First-principles data

[r2SCAN] YFe4B2 (space group Cmmm): interband contribution to ε2 at 0.5 eV = 84, interband contribution to ε2 at 0.75 eV = 84, interband contribution to ε2 at 1 eV = 61, interband contribution to ε2 at 1.25 eV = 33, interband contribution to ε2 at 1.5 eV = 24, interband contribution to ε2 at 2 eV = 18